Computed values

harmonic transition-state theory on rev-vdW-DF2 run on the reaction MoOBr* → MoBr* + O* on Si-terminated hexagonal MoSi2(10-11) (remark: this method missed its lab check on barriers) finished: log10 k_fwd (s⁻¹) at 200 °C = 8.7, log10 k_fwd (s⁻¹) at 300 °C = 9.4, log10 k_fwd (s⁻¹) at 400 °C = 10.0, log10 kb (s⁻¹ per site, unit coverages) at 300 °C = 9.7